Calculations on the band of the O-H stretch of OH bonded to Si (one mode per cell) at the reacting site after the step O-H* + O-MoO2Cl* → (O)2MoO2* + HCl (earlier: MoO2Cl2 binds at O-H and loses Cl as HCl) on Si(100)-(2×1) with coadsorbed OH and H (one pair per dimer, all OH along one edge of the dimer row) (1.2 nm² supercell) with rev-vdW-DF2 (remark: not checked against measurements; the product may have lower forms) yield an IR intensity per cell from the dynamic dipole normal to the surface of 22 km/mol.
With r2SCAN, we obtain for a suspended (001)-oriented film, 3.14 nm in thickness, of IrSi in Pnma (40-atomic-layer slab, Si-terminated on both sides, unrelaxed spacing of 0.89 Å to the subsurface Ir layer) (remark: this method missed its lab check on elements' work functions) a WF of 4.88 eV.
Calculations on chromium solute at the Σ11[1-10](113) symmetrical tilt grain boundary in face-centered cubic rhodium (areal solute density 1/0.84 nm⁻²) with PBEsol (remark: only its sign in r2SCAN was checked against measurements) yield a solute-induced change in the work of separation per solute atom in the Rice-Wang model, solute staying where cleavage leaves it (negative = embrittling) of 0.43 eV.
With r2SCAN, we obtain for an excess fluorine atom in a-W2N (single supercell, lowest-energy position, d(W) = 2.14, 2.19, 2.46, 2.70 Å) (remark: a most stable site has a host atom moved to another place, and a lower one may have been missed; a learned potential made the glass) a Bader charge on F of -0.78 e, a rough estimate of the partial volume of fluorine of 4.7 Å3 and a displacement of the most displaced host atom (N) of 2.80 Å.
With r2SCAN+rVV10//rev-vdW-DF2, we obtain for CH4 adsorbed on Al-terminated NiAl(100) (remark: the same calculation in rev-vdW-DF2 missed its lab check on binding energies) a free energy of adsorption with harmonic vibrational contributions at 200 °C and 10 Pa of 0.68 eV, a free energy of adsorption with harmonic vibrational contributions at 300 °C and 10 Pa of 0.83 eV and a free energy of adsorption with harmonic vibrational contributions at 400 °C and 10 Pa of 0.97 eV.
Calculations on Zn2SnO4 (P4122) with F on 3.12% of the O sites (1.5×10²¹ cm⁻³) (periodic array of neutral dopants, site beside 3 Zn and 1 Sn, at the undoped r2SCAN lattice, site symmetry 1, no spin-orbit coupling) with LAK on r2SCAN geometries (remark: the same calculation in HSE06 missed its lab check; another form is close in energy, and other methods may prefer it) yield a shift of the absorption onset to higher energy on filling the rigid bands of the undoped host with as many electrons of 1.357 eV, an electron effective mass from the plasma frequency (undoped host, rigid bands, same n) of 0.466 m0 and an unscreened intraband plasma energy ħω_p of the dopant-free host with the Fermi level rigidly shifted to the same electron density of 2.14 eV.
With LAK, we obtain for Nb3B4 in Immm (remark: not checked against measurements) a ballistic conductance per unit area across the (111) plane of 0.721 ×10¹⁵ S/m² and an average Sharvin conductance per unit area over all plane orientations of 0.705 ×10¹⁵ S/m².
Calculations on an O atom (bonded to 2 Ga and 1 Zn; 3.38 Å from the defect) at interstitial H (charge -1; as H on metal; nearest metals Ga at 1.5 Å, Ga at 3.3 Å, Zn at 3.3 Å, Ga at 3.3 Å and Ga at 3.4 Å) in non-crystalline Ga-Zn oxide of metal composition Ga:Zn = 2:1 with HSE06 on r2SCAN geometries (remark: such values missed their lab check; a learned potential made the glass; usually not the lowest form at this charge; includes a lasting rearrangement of the glass) yield an oxygen-17 quadrupolar coupling C_Q of 5.80 MHz.
With PBEsol, we obtain for polar Pca2₁ HfO2 containing La on 6.25% of cation sites together with compensating O-site vacancies on 1.56% of O sites ((001)-oriented film at +3% biaxial strain, single Hf30La2O63 special quasirandom structure, lowest unconstrained polarization-switching path found for 32 formula units) (remark: not checked against measurements) a ferroelectric switching barrier of 36.0 meV per formula unit.
Calculations on Co on a Si site at the Σ5 (310)[001] symmetric tilt grain boundary of CaF2-type NiSi2 (areal solute density 1/0.92 nm⁻²) with PBEsol (remark: not checked against measurements; a lower, rearranged form isn't counted; the fracture surfaces are metastable; the cut leaves faces that lie above the crystal's plain ones) yield an effect of solute on work of separation, per solute atom, Rice-Wang (positive = cohesion-enhancing, negative = embrittling), ground-state solute site on either fracture surface of -0.03 eV.
Calculations on the reaction SiIN(C(CH3)(NCH3))(CH3)* → Me-amd* + SiI* on Sc/Si-terminated ScSi(010) (axes c < a < b) (Me-amd: N,N'-dimethylacetamidinate) with optB88-vdW//rev-vdW-DF2 (remark: not checked against measurements) yield a reaction energy with each species adsorbed separately of -1.35 eV.
Calculations on an In atom (bonded to 5 O; 3.90 Å from the defect) at an O vacancy holding two H (charge 0; as two H on metals; the missing O was bonded to 2 In and 2 Zn; nearest metals Zn at 1.8 Å, In at 2.2 Å, In at 2.4 Å, Zn at 2.6 Å and Ga at 3.3 Å) in amorphous mixed oxide of indium, gallium and zinc in the atomic proportions 1:1:2 with r2SCAN (remark: such values missed their lab check, which had only other elements; a learned potential made the glass) yield a ¹¹⁵In C_Q of -213 MHz and a quadrupole asymmetry parameter η of 0.54.
With r2SCAN+rVV10, we obtain for the band of the antisymmetric C-H stretch of CH2 bonded to C and N (mixed with the symmetric C-H stretch of CH3 bonded to C; the higher in wavenumber of 2 such; one mode per cell) at the reacting site before the step (O)2Hf(NEtMe)2* + H2O → (O)2Hf(NEtMe)(OH)* + HNEtMe (earlier: Hf(NEtMe)4 binds at O-H and loses NEtMe as HNEtMe, then the grafted group loses NEtMe as HNEtMe to another O-H) on a-SiO2 (4.1 OH/nm²) (1.5 nm² supercell) (remark: not checked against measurements; one small patch, and a learned potential made the glass) an IR intensity per cell from the dynamic dipole normal to the surface of 10 km/mol.
With harmonic transition-state theory on r2SCAN+rVV10//rev-vdW-DF2, we obtain for splitting of CHCC* into CH* + C2* on the mixed silicon/titanium-terminated Ti5Si3(0001) surface (remark: the same calculation in rev-vdW-DF2 missed its lab check on barriers; run without spin, with rev-vdW-DF2's change with spin added; the program warned about an electronic state; an adsorbed atom has sunk below the surface) a common logarithm of the rate constant of the back reaction in s⁻¹ per site, at 300 °C and unit coverages of -15.6.
With ωB97X-D3(BJ), we obtain for gaseous Mn(SiH3)(CO)4⁻ (doublet, anion of: tetracarbonyl(silyl)manganese) a zero-point energy of 1.606 eV.
Calculations on a short-circuited Cu(111)/wurtzite Zn0.67Mg0.33O(0001)/Cu(111) capacitor (thickness 8 cation planes, ordered alloy with the minority cation in zigzag chains, fcc Cu at the film's in-plane lattice, abrupt-interface single-domain model, at the interface carrying the positive bound charge (P pointing toward it)) with r2SCAN+rVV10 (remark: not checked against measurements) yield an areal number density of film Zn to electrode Cu contacts of 19.6 per nm², a shortest contact distance between film Zn and electrode Cu atoms of 2.49 Å, a mean contact distance between the film's zinc and the electrode's copper atoms of 2.68 Å, an areal number density of film Mg to electrode Cu contacts of 12.2 per nm², a shortest contact distance between film Mg and electrode Cu atoms of 2.70 Å and a mean contact distance between the film's magnesium and the electrode's copper atoms of 2.96 Å.
With r2SCAN on HSE06 geometries, we obtain for the Ga_Sn–N_O complex in rutile SnO2 (charge -1, spin 1/2, about C2v symmetry, nucleus: Ga with 5 O at 1.98 to 2.04 Å and 1 N at 2.03 Å, part of the defect, 2.03 Å from the atom with the most spin) (remark: the isotropic part lacks core polarization; in a test radical the isotropic part was over 25% off the all-electron value) a ⁶⁹Ga isotropic hyperfine coupling of -101 MHz and a ⁶⁹Ga anisotropic hyperfine parameter b (A∥ = a + 2b) of -1.72 MHz.
With r2SCAN+rVV10 on rescaled r2SCAN geometries, we obtain for Cl interstitial migration in WSi2 in I4/mmm (remark: not checked against measurements) an E_m (3D diffusion, without ZPE) of 1.96 eV and a ZPE-corrected 3D migration barrier (ZPE from r2SCAN) of 1.93 eV.
Calculations on the H2PO4⁻-induced splitting of the Si–N bond of the water-solvated silicon nitride cluster Si(NHSiH3)(OH)2-NHSiH3 (microsolvated by 3 extra waters, 1 mol/L etchant, associative route) with PBE0-D3(BJ)/SMD//B3LYP-D4 (remark: this method missed its lab check; the change with temperature is unreliable; ωB97M-V's Si-N barriers are far below those from measured etch rates) yield a log10(k_Eyring/s⁻¹) per bond at 80 °C with 1 mol/L etchant of 3.0 and a log10(k_Eyring/s⁻¹) per bond at 160 °C with 1 mol/L etchant of 2.8.
Calculations on a ferroelectric Pca2_1 Hf0.5Zr0.5O2(001) film sandwiched between Au(111) electrodes under short-circuit conditions (8 cation planes thick, ordered alloy, fcc Au strained to fit the film, abrupt single-domain model, polarization counted from cubic fluorite, polarized from bottom to top, with one O moved from the film's outermost layer into the electrode at the top interface, one per 79 Å², neutral cell, planes counted from the interface that the polarization points away from) with r2SCAN+rVV10 (remark: not checked against measurements; an electrode reconstructed; the defect may be spread over several sites) yield a DOS(E_F) of cation plane 7 of 0.0035 per eV per cation and a DOS(E_F) of cation plane 8 of 0.051 per eV per cation.
With binary-encounter-Bethe (BEB) theory on G0W0 levels//ωB97X-D3(BJ), we obtain for gaseous Ge(OH)(OtBu) (name: (tert-butoxo)(hydroxo)germanium) (remark: this method missed its lab check) a maximum total electron ionization cross section σ_max of 18.5 Å².
With r2SCAN + transition-state theory with a kT/h prefactor, we obtain for an As dangling bond on an As–As pair whose other back-bonds go to two Ga, near the Al2O3/As-terminated GaAs(001) interface (1.2 Å into the GaAs from interface 1, the upper As-terminated (001) face of GaAs against Al2O3, total charge 0, reaction: As-H → bare As + H in a nearby bond) (remark: one path at one site in one model; the products have a lower arrangement; not checked against measurements) a log10 of the backward rate constant in s⁻¹, including ZPE correction, at 125 °C of 5.7 and a log10 of the backward rate constant in s⁻¹, including ZPE correction, at 400 °C of 8.8.
Calculations on Al(N(CH3)2)F(ad) dissociation to AlF(ad) + N(CH3)2(ad) over Ni2Al3(10-11) with Al termination with harmonic transition-state theory on r2SCAN+rVV10//rev-vdW-DF2 (remark: the same calculation in rev-vdW-DF2 missed its lab check on barriers) yield a log10 of the forward rate coefficient in s⁻¹ at 200 °C of 3.8, a log10 of the forward rate coefficient in s⁻¹ at 300 °C of 5.4, a log10 of the forward rate coefficient in s⁻¹ at 400 °C of 6.5 and a common logarithm of the rate constant of the back reaction in s⁻¹ per site, at 300 °C and unit coverages of 4.2.
Calculations on a single Y adatom on bare θ-TaN(0001), ending in Ta with rev-vdW-DF2 yield a nearest-neighbor Ta distance at the lowest-energy site of 3.00 Å, a z_ad − z_top(clean) at the lowest-energy site of 2.42 Å, a q_Bader at the most stable adsorption site of 1.03 e and a size of the adatom's Hirshfeld spin moment at its lowest-energy binding site of 0.00 Bohr magnetons.